Q: What does B2GP-PLYP-D3(BJ)//ωB97X-D3(BJ) give for the gas-phase DEA pathway of Co(CO)(NO)(OH2) with Co(CO)(OH2)⁻ as the ionic fragment and NO as the neutral fragment (remark: not checked against measurements; a ground state's spin is unsure)?
A: The thermochemical threshold Eth(0 K) is 0.88 eV.

Q: What does r²SCAN give for an O atom (bonded to 4 In; 2.86 Å from the defect) at interstitial H (charge -1; as a hydroxyl; nearest metals In at 2.5 Å, Ga at 2.5 Å, In at 2.6 Å, In at 2.6 Å and In at 2.9 Å) in amorphous In-Ga oxide (In:Ga = 2:1) (remark: such values missed their lab check; a learned potential made the glass; it may ionize in a larger cell; metals trap two of the electrons, and in HSE06 such forms are almost never as stable as charge +1; includes a lasting rearrangement of the glass)?
A: The oxygen-17 quadrupolar coupling C_Q is -2.80 MHz and the quadrupolar asymmetry is 0.69.